| compound | symmetry | theory | remark | result |
|---|---|---|---|---|
| irarsite (IrAsS) | P2₁3, #198 | r²SCAN | without LO-TO splitting | highest-frequency Γ mode without LO–TO splitting 393 cm⁻¹ |
| SrYCuSe₃ | Cmcm, #63 | r²SCAN | - | electron effective mass m* 0.63 m₀ |
| NaCu₃Se₂ | P-3m1, #164 | PET-OMAD-S (machine-learned potential) | - | Voigt–Reuss–Hill shear modulus 13.39 GPa; Hill-averaged Young's modulus 33.66 GPa; C11 50.92 GPa; C12 21.34 GPa; C13 13.77 GPa; C33 25.06 GPa |
| V₂W₃ | R-3m, #166 | r²SCAN | - | mean density of states in a window of roughly ±0.2 eV centred on E_F 0.535 states/eV per atom; ħω_p (directional average) 5.836 eV; ħω_p,ab 6.006 eV; Drude plasma frequency for light polarized along c 5.480 eV; (ρλ)_ab 9.290 10⁻¹⁶ Ω m²; ρλ along the c-axis 11.26 10⁻¹⁶ Ω m² |